{"formula": "Pt7Ag5", "sg": "No. 12", "case": "(001) slab, 13.7-Å-thick slab", "xc": "r²SCAN", "surface energy per unit area [J/m^2]": 1.35}